DFT results

At the hybrid DFT (HSE06) level, interstitial Au in In3AlAs4 (P-43m) (an ordered alloy) shows a distance from the Au atom to its nearest neighbour, As (charge +1) of 2.56 Å. At the DFT (r2SCAN) level, a substitutional Au impurity at the In site in ordered In0.25Al0.75As (No. 215) (ordered alloy) shows a distance from the Au atom to its nearest neighbour, As (charge -1) of 2.54 Å, a displacement of the Au atom from the lattice site (charge -1) of 0.01 Å, a distance from the Au atom to its nearest neighbour, As (charge -2) of 2.53 Å and a displacement of the Au atom from the lattice site (charge -2) of 0.02 Å.